Computed values

r2SCAN+U run on tetragonal K2MnV2O7 (P-42_1m) finished: elastic shear modulus = 17 GPa, elastic modulus (E) = 44 GPa
HSE06 run on tetragonal NaMgN (P4/nmm) finished: calculated minimum vertical gap between the valence and conduction bands = 1.90 eV
HSE06 run on Sr4ZrN4 (P-1) finished: atomic volume = 20 Å³/atom
r²SCAN run on tetragonal CrNi14Ga (P4/mmm) finished: compression modulus = 200 GPa
r2SCAN+rVV10 run on tetragonal BeIn2Te4 (I-4) finished: atomic volume = 32 Å³/atom
vdW-DF-cx run on Hf8PTe7Se32 (C2/m) finished: ρ = 6.60 g/cm3, energy relative to competing phases = 56 meV/atom, DOS(EF) = 0.19 per eV per atom
r²SCAN run on orthorhombic Ba2Si5N8 (Pmn2_1) finished: magnetic moment = 0.0 μB per atom
r2SCAN+rVV10 run on triclinic Ag4TeSe5 (P-1) finished: ρ = 6.74 g/cm3, energy relative to competing phases = 63 meV/atom, cohesion energy = 2.90 eV atom⁻¹